PBE+D3(BJ) predicts that ordered ZnS0.5Se0.5 (P-4m2) (ε_biax = +0.75% in the (110) plane) has a mh* (harmonic average over directions) of 0.319 m0, an energy difference ΔE with respect to the unstrained lattice of 0.558 meV/atom and an average of the two in-plane principal stresses (tension taken as positive) of 0.594 GPa.
GFN1-xTB (tight binding) gives ordered Ge0.5Si2.5N4 (R-3m) (ε_biax = +0.75% in the (0001) plane) an atomic volume of 9.3 Å³/atom.